Computed values

| Formula | System | Functional | Remark | Transition level above valence band of Si (+2/0) [eV] |
|---|---|---|---|---|
| oxygen vacancy near the SiO2/Si(111) interface | 1.0 Å from interface 2 in a-SiO2, coordinated by 2 Si | HISS | one site in one model; one charge is only metastable; not converged with the cell's size; the same calculation in HSE06 missed its lab check | -0.97 |